Calculated properties

1. O₄SiZr (space group I4₁/amd, #141), Ta at an interstitial site (Taᵢ): DFT (r2SCAN) (remark: the spin is unsure; a lower state may be missing) unpaired-spin count for q = +5 0.0, unpaired-spin count for q = +4 1, unpaired-spin count for q = +2 1, unpaired-spin count for q = 0 1, unpaired-spin count for q = -1 0.0, unpaired-spin count for q = -2 1